Formula & Space group & System & Method & Result \\
\hline
BaCu2In5 & Immm & (101) surface & r2SCAN meta-GGA & surface energy 0.66 J/m2 \\
intermetallic Ce$_{4}$Ni$_{3}$Ga & Pmm2, #25 & (001) facet, slab: large & RPBE & adsorption energy of C by RPBE 1.75 eV; adsorption energy of O by RPBE -2.06 eV; adsorption energy of C less that of O by RPBE 3.81 eV \\
Ta11Al4 & P2/m & (10-1) surface & r2SCAN meta-GGA & surface energy 2.49 J/m2 \\
SiSe$_{2}$ & Ibam, #72 & Mn dopant on a Si site & r2SCAN+rVV10, against HSE06's band edges & defect's acceptor level, above the valence-band top 1.08 eV; defect's deepest level, from the nearer band edge 1.08 eV \\